Simulation summary

We ran the study of a defect (r²SCAN, against HSE06's band edges) on Cu on Bi's site in Bi2Ti4O11 (C2/m) and found that its ΔHf of the defect at EF = E_VBM + Eg/2 in its most favorable growth limit is 1.52 eV.

When the P_{S} defect in Ag2CdSiSe3S (Cm, no. 8) is calculated with the study of a defect (r²SCAN+rVV10, against HSE06's band edges), the ΔHf of the defect at EF = E_VBM + Eg/2 in its most favorable growth limit is 0.71 eV and the ΔHf of the defect at EF = E_VBM + Eg/2 on its energetically preferred site, in its most favorable growth limit is 0.71 eV.

When the C_{i} defect in ordered ZnSe0.75S0.25 (R3m, no. 160) is calculated with the study of a defect (r²SCAN, against HSE06's band edges), the ΔHf of the defect at EF = E_VBM + Eg/2 in its most favorable growth limit is 4.78 eV and the formation energy of the interstitial with the Fermi level at midgap, referenced to the pure element is 4.78 eV.

When interstitial Mg in Bi2OS2 (P4/nmm) is calculated with the study of a defect (r²SCAN+rVV10, against HSE06's band edges, with one trapped carrier's self-interaction removed), the ΔHf of the defect at EF = E_VBM + Eg/2 in its most favorable growth limit is 1.21 eV and the formation energy of the interstitial with the Fermi level at midgap, referenced to the pure element is -2.41 eV.

When the H_{i} defect in ZnIn2SnSb4 (I-42m, no. 121) is calculated with the study of a defect (r²SCAN, against HSE06's band edges), the ΔHf of the defect at EF = E_VBM + Eg/2 in its most favorable growth limit is 1.46 eV.

We ran the study of a defect (r²SCAN, against HSE06's band edges) on the Li_{i} defect in Mg9Si5 (P6_3/m, no. 176) and found that its ΔHf of the defect at EF = E_VBM + Eg/2 in its most favorable growth limit is 0.96 eV and its formation energy of the interstitial with the Fermi level at midgap, referenced to the pure element is 0.54 eV.

When the Al_{i} defect in wurtzite SiC is calculated with the study of a defect (r²SCAN, against HSE06's band edges), the ΔHf of the defect at EF = E_VBM + Eg/2 in its most favorable growth limit is 6.68 eV and the formation energy of the interstitial with the Fermi level at midgap, referenced to the pure element is 6.68 eV.

We ran the study of a defect (r²SCAN+rVV10, against HSE06's band edges) on Ge on Sb's site in Zn2Sn2Sb3As (C2) and found that its ΔHf of the defect at EF = E_VBM + Eg/2 in its most favorable growth limit is 0.32 eV and its ΔHf of the defect at EF = E_VBM + Eg/2 on its energetically preferred site, in its most favorable growth limit is 0.32 eV.

We ran the study of a defect (r²SCAN+rVV10, against HSE06's band edges) on interstitial Ag in Cs2In2Sb3 (P21/c) and found that its ΔHf of the defect at EF = E_VBM + Eg/2 in its most favorable growth limit is 0.77 eV and its formation energy of the interstitial with the Fermi level at midgap, referenced to the pure element is 0.77 eV.

We ran the study of a defect (r²SCAN, against HSE06's band edges, with one trapped carrier's self-interaction removed) on the Y_{Zr} defect in MgZrO3 (R3c, no. 161) and found that its ΔHf of the defect at EF = E_VBM + Eg/2 in its most favorable growth limit is 0.17 eV.

We ran the study of a defect (r²SCAN, against HSE06's band edges) on the P_{i} defect in Hf2ON2 (P1, no. 1) and found that its ΔHf of the defect at EF = E_VBM + Eg/2 in its most favorable growth limit is 2.34 eV and its formation energy of the interstitial with the Fermi level at midgap, referenced to the pure element is 2.31 eV.

When S vacancy in Lu2CdS4 (Fd-3m) is calculated with the study of a defect (r²SCAN+rVV10, against HSE06's band edges), the ΔHf of the defect at EF = E_VBM + Eg/2 in its most favorable growth limit is 1.25 eV.